Calculated properties

According to PBE, scheelite-type SrMoO$_{4}$ in I4$_{1}$/a (ε_[001] = +3%, uniaxial) has an energy relative to the unstrained cell of 2.624 meV/atom and a uniaxial stress, positive in tension of 2.021 GPa.

At the MACE-MPA-0 (machine-learned potential) level, SrIn2As2 in P63/mmc (-2.4% uniaxial strain along [11-20]) shows an energy relative to the unstrained cell of 3.516 meV/atom and a uniaxial stress, positive in tension of -1.608 GPa.

According to rigid-ion Morse (force field), orthorhombic Ba$_{2}$ZrTiO$_{6}$ in Pmm2 (ε$_{biax}$ = -3% in the (001) plane) (remark: doubtful) has an energy relative to the unstrained cell of 30.24 meV/atom and a mean in-plane stress, positive in tension of -12.47 GPa.

According to CHGNet 0.3.0 (machine-learned potential), orthorhombic Ti$_{2}$IrNiSi$_{2}$ in Pmn2$_{1}$ (ε$_{biax}$ = -3% in the (100) plane) has an energy relative to the unstrained cell of 7.481 meV/atom and a mean in-plane stress, positive in tension of -3.196 GPa.

According to PBEsol, orthorhombic RbAuSe in Cmcm (ε$_{biax}$ = +1.5% in the (001) plane) has an energy relative to the unstrained cell of 1.092 meV/atom and a mean in-plane stress, positive in tension of 0.378 GPa.

According to MACE-MPA-0 (machine-learned potential), orthorhombic IrNiSi$_{2}$ in Pmn2$_{1}$ (+0.75% [100]/[001] shear strain) has an energy relative to the unstrained cell of 0.287 meV/atom and a shear stress of 0.914 GPa.

At the PET-OMAD-S+D3(BJ) (machine-learned potential) level, trigonal CaBe$_{2}$As$_{2}$ in P-3m1 (ε_[0001] = -2%, uniaxial) shows an energy relative to the unstrained cell of 2.992 meV/atom and a uniaxial stress, positive in tension of -2.830 GPa.

According to SevenNet-0 (machine-learned potential), CoNi2Si6 in Immm (+0.75% biaxial strain in the (001) plane) has an energy relative to the unstrained cell of 0.555 meV/atom and a mean in-plane stress, positive in tension of 0.937 GPa.

According to PBE, monoclinic MoSi$_{3}$C$_{4}$ in Cm (-3% strain along [001], no Poisson relaxation) has an energy relative to the unstrained cell of 12.62 meV/atom and a uniaxial stress, positive in tension of -12.12 GPa.

At the PBEsol level, 2H-Si (ε$_{biax}$ = +0.5% in the (10-10) plane) shows an energy relative to the unstrained cell of 0.651 meV/atom and a mean in-plane stress, positive in tension of 1.049 GPa.

At the CHGNet 0.3.0 (machine-learned potential) level, 2H-SiC in P6$_{3}$mc (ε$_{biax}$ = -1.5% in the (10-10) plane) shows an energy relative to the unstrained cell of 4.044 meV/atom and a mean in-plane stress, positive in tension of -4.623 GPa.

At the PBE+D3(BJ) level, alpha-SnO in P4/nmm (ε$_{biax}$ = +3.6% in the (001) plane) shows an energy relative to the unstrained cell of 20.69 meV/atom and a mean in-plane stress, positive in tension of 5.183 GPa.

According to PET-OMat-S (machine-learned potential), cubic Cu$_{2}$O in Pn-3m (ε_[111] = +3%, uniaxial) has an energy relative to the unstrained cell of -1.162 meV/atom and a uniaxial stress, positive in tension of -0.326 GPa.

According to MACE-MPA-0 (machine-learned potential), monoclinic AgCuSnSe$_{3}$ in Cm (ε_[100] = -1.5%, uniaxial) has an energy relative to the unstrained cell of 0.931 meV/atom and a uniaxial stress, positive in tension of -0.754 GPa.

According to revPBE, rhombohedral ordered Cs$_{0.5}$Na$_{0.5}$F in R-3m ((0001) in-plane biaxial strain of +1.5%, no out-of-plane cell relaxation) has an energy relative to the unstrained cell of 1.432 meV/atom and a mean in-plane stress, positive in tension of 0.731 GPa.

According to r2SCAN, SiC2 in P-3m1 (-0.5% biaxial strain in the (0001) plane) has an energy relative to the unstrained cell of 0.990 meV/atom and a mean in-plane stress, positive in tension of -3.061 GPa.